| Formula | Space group | System | Functional | Remark | Result |
|---|---|---|---|---|---|
| bixbyite indium sesquioxide | Ia-3, No. 206 | vanadium incorporated on the In sublattice, ground-state structure at each charge state q | HSE | not checked against measurements | (0/+) level relative to the valence band maximum 2.32 eV; pressure derivative of the (+1/0) level position above the valence-band maximum 11 meV/GPa; pressure derivative of the (+1/0) level depth below the conduction-band minimum 26 meV/GPa |
| amorphous multicomponent oxide with In, Ga and Zn cations in a mole ratio of 2:1:2 | - | O atom (neighbours Ga at 1.96 Å (which has 5 O), Zn at 2.10 Å (5 O), In at 2.13 Å (5 O), Ga at 2.20 Å (4 O); 1.94 Å from the defect) at an O vacancy (charge +1; the missing O was bonded to 1 In and 2 Ga; nearest metals Ga at 1.7 Å, Ga at 1.9 Å, In at 2.6 Å, Ga at 3.1 Å and Zn at 3.4 Å) | r²SCAN | not checked against measurements; a learned potential made the glass; this form is never the stable one in HSE06 | contact hyperfine parameter for O-17 -38.6 MHz; principal value of A(¹⁷O) with the smallest magnitude -28.6 MHz; ¹⁷O HFC tensor principal value of intermediate magnitude -28.7 MHz; ¹⁷O hyperfine principal value (largest in magnitude) -58.4 MHz |
| the gas-phase reaction Mo(OiPr)5 → MoH(OiPr)4 + Me2CO | - | - | ωB97M-V//PBE0-D3(BJ) | not checked against measurements | heat of reaction at 298 K (ΔH, negative if exothermic) 159.5 kJ mol⁻¹; reaction Gibbs energy, ΔrG, at T = 298 K and p = 1 bar 100 kJ mol⁻¹; reaction Gibbs energy, ΔrG, at T = 500 K and p = 1 bar 59 kJ mol⁻¹; reaction Gibbs energy, ΔrG, at T = 700 K and p = 1 bar 18 kJ mol⁻¹ |
| conversion of cyclo[CH2CHCHCHCH2CHCHCH]* to cyclo[CH2CHCHCHCHCHCHCH]* + H* over PtSi(011) (Si-terminated, axes chosen so that b < a < c) | - | - | RPBE//rev-vdW-DF2 | not checked against measurements | reaction energy with each species adsorbed separately 0.16 eV |
| amorphous SiO2 with one OH group to six Si (modelled as Si36O75H6) | - | reaction Si-OH + HCl → Si-Cl + H2O of one molecule with one Si-OH bond, at one 1.62 Å bond picked as typical, with the attacked Si bonded to 4 O, and the leaving O to 1 H and 1 Si at an angle of 115° to the bond | r2SCAN on r2SCAN+rVV10 geometries | not checked against measurements; the glass is a bond-switching model | reactant complex energy with respect to the isolated molecule and the empty glass 0.10 eV |
| NiCl2(10-14) | - | reaction Ni(CF3COO)* + Cl* → Ni vacancy + NiCl(CF3COO)(g) at a top Ni atom (originally bonded to 5 Cl), surface area of 1.44 nm² per cell | r2SCAN+rVV10 | not checked against measurements | E_des of the etch product 3.42 eV |
| aminated monoclinic HfO2(001), with 3.8 bridging NH2 and 3.8 bridging OH per nm² | - | etch step HF(g) → F (on 1 Hf) + H (on 1 O) (HF splitting its H-F bond, starting over Hf and O), surface area of 1.06 nm² per cell | rev-vdW-DF2//r2SCAN+rVV10 | not checked against measurements; the surface is metastable, as it has a lower form | reaction energy referenced to the separated reactants -1.10 eV; reaction energy of the same dissociation from separated reactants to the lowest-energy product found (bonding may differ from the equation) -1.26 eV |
| wz-AlN:Ca,Ti with 16.7% Ca and 16.7% Ti as percentages of all cation sites | - | zero pressure, one Al32Ca8Ti8N48 SQS | r2SCAN+rVV10 | this method missed its lab check | basal-plane high-frequency permittivity ε∞,11, 3 ∥ c 5.17; high-frequency dielectric constant parallel to the c axis 5.36 |
| gas-phase dissociative ionization e⁻ + GaH3(PMe3) → GaH3 + PMe3⁺ + 2 e⁻ | - | - | B2GP-PLYP-D3(BJ)//ωB97X-D3(BJ) | not checked against measurements | thermochemical threshold at 0 K 8.75 eV |
| amorphous Al2O3 with 7.2 OH per nm² | - | tetrakis(dimethylamido)hafnium adsorbed on a full inhibitor layer of ethanol (bound by EtOH + OH* → C2H5O* + H2O; 5.4 per nm²), less one molecule per cell,, 1.11 nm² cell | rev-vdW-DF2//r2SCAN+rVV10 | not checked against measurements; one patch of a glass that a learned potential made; the slab has a lower form | energy of molecular adsorption, with negative values meaning bound -0.77 eV |
| 4H-carborundum | P6_3mc, No. 186 | point defect Ti(i), 4H polytype, charge +3, spin 1/2, about Cs symmetry, nucleus: Ti with 6 C at 1.96 to 2.42 Å and 6 Si at 2.23 to 2.54 Å, part of the defect and with the most spin | PBEsol on HSE06 geometries | transition-metal guests' couplings missed their lab check; a mean over unlike nuclei or directions; much of the isotropic part may be the PAW potential's error; the orbital term is left out, and may be large | ⁴⁷Ti isotropic hyperfine coupling constant 16.9 MHz |
| gas-phase reaction Sc(iPr)3 → ScH(iPr)2 + propene | - | - | ωB97M(2)//PBE0-D3(BJ) | not checked against measurements | heat of reaction at 298 K (ΔH, negative if exothermic) 100.5 kJ mol⁻¹ |
| amorphous indium gallium oxide with an atomic In:Ga ratio of 1:1 | - | Ga atom (bonded to 4 O; 3.10 Å from the defect) at an O vacancy holding one H (charge +1; as H on metal; the missing O was bonded to 2 In and 1 Ga; nearest metals Ga at 1.7 Å, In at 2.1 Å, In at 2.8 Å, Ga at 3.1 Å and Ga at 3.2 Å) | r²SCAN | not checked against measurements; a learned potential made the glass; without the cell's charged background, about 0.2 eV higher per unit of positive charge; with the core hole its sign may differ | Ga 1s binding energy shift in the initial-state approximation, relative to the Ga mean in the pristine film -0.05 eV; ΔEB(Ga 1s, initial state) with respect to the same site in the defect-free cell 0.05 eV |
| Mg2Ni3P | R-3m | r2SCAN structure | HSE06 + Boltzmann transport with a constant mean free path | the same calculation in r2SCAN missed its lab check; so anisotropic that a polycrystal's value can lie far from the mean | Hall carrier concentration nH at 295 K (from the magnitude of the mean RH) 2.88 ×10²² cm⁻³; μ_Hall/ℓ (T = 295 K, MFP ℓ in nm) 1.98 cm² V⁻¹ s⁻¹ |
| amorphous gallium zinc oxide with an atomic Ga:Zn ratio of 5:1 | - | Ga atom (neighbours O at 1.82, 1.84, 1.84 and 1.85 Å; nearest metal Ga at 2.80 Å; 4.08 Å from the defect) at an O vacancy (charge +1; the missing O was bonded to 3 Ga and 1 Zn; nearest metals Ga at 1.6 Å, Zn at 2.2 Å, Ga at 2.5 Å, Ga at 2.5 Å and Ga at 3.2 Å) | r²SCAN | a learned potential made the glass; this form is never the stable one in HSE06 | integrated s spin density within the atom's PAW sphere 0.008 electrons; atomic p spin population (PAW sphere) 0.007 electrons; d-orbital spin population in the atom's PAW sphere 0.000 electrons |
| the reaction SiCl2I* → SiCl2* + I* on Si-terminated NbSi2(10-12) | - | - | harmonic transition-state theory on r2SCAN+rVV10//rev-vdW-DF2 | the same calculation in rev-vdW-DF2 missed its lab check on barriers | log10(kf/s⁻¹) at 200 °C 11.9; log10(kf/s⁻¹) at 300 °C 12.0; log10(kf/s⁻¹) at 400 °C 12.1; log₁₀(k_−1/s⁻¹), reverse step, per site with θ = 1 for each reacting adsorbate, T = 300 °C 7.1 |